Calculated properties

cubic Li6GeBr8 (Fm-3m) by DFT (r2SCAN) → electron density of states mass 1.5 m_e, effective density of conduction states at 300 K 4.4e+19 per cm³, distance to the next conduction band 0.78 eV, hole mass 1.8 m_e, hole density of states mass 7.1 m_e, effective density of valence states at 300 K 4.7e+20 per cm³
trigonal TiRbIO6 (P312) by DFT (r2SCAN) → quadrupole coupling size (Ti) 11.9 MHz, highest NQR line (Ti) 2.56 MHz, field gradient Vzz (I) 0.33 ×10²¹ V/m², field gradient's asymmetry (I) 0.00, quadrupole coupling size (I) 5.53 MHz, highest NQR line (I) 1.66 MHz
hexagonal ZnBaOSe (P6_3mc) by DFT (r2SCAN) → distance to the next valence band 0.00 eV
tetragonal Sn3AlAg12 (P4/mmm), tin-119 Mössbauer spectra by DFT (r2SCAN) → mean isomer shift against CaSnO3 or SnO2 2.13 mm/s
RbSrBiCl6 (P-31c) by r2SCAN+rVV10 → mean Bader charge (Rb) 0.88 e, mean Bader charge (Sr) 1.63 e, mean Bader charge (Bi) 1.77 e, mean Bader charge (Cl) -0.71 e
tetragonal AlCu7La2 (P-4m2) by DFT (r2SCAN) → reflectance (450 nm) 54 %, reflectance (550 nm) 60 %, reflectance (633 nm) 66 %, reflectance (650 nm) 68 %
monoclinic Ga8Rh2Co (C2/m) by DFT (r2SCAN) → volume 15 Å³/atom
orthorhombic VRb3O2S2 (Fmm2) by r2SCAN+rVV10 → electrons per atom (filled shells, S 3p) 5.0, band centre from the valence band top (filled shells, S 3p) -1.10 eV
tetragonal InAgI4 (I-4) by r2SCAN+rVV10 → mean Bader charge (Ag) 0.32 e, mean Bader charge (In) 1.14 e, mean Bader charge (I) -0.37 e
hexagonal BaLiAs (P-6m2) by r2SCAN+rVV10 → field gradient Vzz (Li) 0.38 ×10²¹ V/m², field gradient's asymmetry (Li) 0.00, quadrupole coupling size (Li) 0.367 MHz, highest NQR line (Li) 0.183 MHz, field gradient Vzz (Ba) -10.0 ×10²¹ V/m², field gradient's asymmetry (Ba) 0.00
orthorhombic Bi3Ca7N2 (Cmmm) by r2SCAN+rVV10 → interband ε2 (0.5 eV) 13, interband ε2 (0.75 eV) 3.2, interband ε2 (1 eV) 3.2, interband ε2 (1.25 eV) 5.2, interband ε2 (1.5 eV) 4.8, interband ε2 (2 eV) 3.0
orthorhombic Al5MgSc2 (Amm2) by DFT (r2SCAN) → states at the Fermi level 0.32 per eV per atom